formula; symmetry; system; method; result
Al3PAs2; Imm2; external pressure of 3 GPa; PBE; "longest distance from P to its first shell of neighbours 2.379 Å; change in volume -3.754 %"
BaGa2SnO6; R32; -; PBEsol; energy of formation -1.89 eV/atom